{"formula": "reaction HfCpCl3* + H* → HfCl3* + CpH* on Si-terminated HfSi(210) (axes b < c < a)", "xc": "optB88-vdW//rev-vdW-DF2", "remark": "the same calculation in rev-vdW-DF2 missed its lab check; only an estimate, as no saddle converged", "activation energy relative to the separately adsorbed reactants [eV]": 2.42}